With r²SCAN, we obtain for SrNiSn<sub>3</sub> (I4mm) a states at the Fermi level per eV per atom of its element (Sr 4d) of 0.18, a states at the Fermi level per eV per atom of its element (Ni 3d) of 0.37, a states at the Fermi level per eV per atom of its element (Sn 5s) of 0.054 and a states at the Fermi level per eV per atom of its element (Sn 5p) of 0.30.

Calculations on BaIr<sub>2</sub>GaGe (P4/nmm) with r²SCAN yield a states at the Fermi level per eV per atom of its element (Ba 5d) of 0.31, a states at the Fermi level per eV per atom of its element (Ir 5d) of 0.35, a states at the Fermi level per eV per atom of its element (Ga 4s) of 0.085, a states at the Fermi level per eV per atom of its element (Ga 4p) of 0.25, a states at the Fermi level per eV per atom of its element (Ge 4s) of 0.070 and a states at the Fermi level per eV per atom of its element (Ge 4p) of 0.18.

With r²SCAN, we obtain for HfN (P6<sub>3</sub>/mmc) a states at the Fermi level per eV per atom of its element (Hf 5d) of 0.15 and a states at the Fermi level per eV per atom of its element (N 2p) of 0.035.

Calculations on EuPaIr<sub>2</sub> (Pmmn) with r²SCAN yield a states at the Fermi level per eV per atom of its element (Eu 5d) of 0.50, a states at the Fermi level per eV per atom of its element (Eu 4f) of 0.92, a states at the Fermi level per eV per atom of its element (Pa 6d) of 0.56, a states at the Fermi level per eV per atom of its element (Pa 5f) of 0.65 and a states at the Fermi level per eV per atom of its element (Ir 5d) of 0.14.

With r²SCAN, we obtain for inverse Heusler TiFe<sub>2</sub>Co a states at the Fermi level per eV per atom of its element (Ti 3d) of 0.38, a states at the Fermi level per eV per atom of its element (Fe 3d) of 0.31 and a states at the Fermi level per eV per atom of its element (Co 3d) of 0.34.

Calculations on Co2NiRh3 (Cmmm) with r²SCAN yield a states at the Fermi level per eV per atom of its element (Co 3d) of 0.84, a states at the Fermi level per eV per atom of its element (Ni 3d) of 1.04 and a states at the Fermi level per eV per atom of its element (Rh 4d) of 0.77.

With r²SCAN, we obtain for CaRh2B2N (I4/mmm) a states at the Fermi level per eV per atom of its element (Ca 3d) of 0.079, a states at the Fermi level per eV per atom of its element (Rh 4d) of 0.43, a states at the Fermi level per eV per atom of its element (B 2p) of 0.15 and a states at the Fermi level per eV per atom of its element (N 2p) of 0.093.

With r²SCAN, we obtain for La2Pd2AsP (P-6m2) a states at the Fermi level per eV per atom of its element (La 5d) of 0.27, a states at the Fermi level per eV per atom of its element (La 4f) of 0.023, a states at the Fermi level per eV per atom of its element (Pd 4d) of 0.033, a states at the Fermi level per eV per atom of its element (As 4s) of 0.002, a states at the Fermi level per eV per atom of its element (As 4p) of 0.061 and a states at the Fermi level per eV per atom of its element (P 3p) of 0.055.